With GW (G0W0@PBE), we obtain for WMoSe2Te2 (P3m1) (+1% (0001) biaxial strain) a theoretical band gap of 0.92 eV.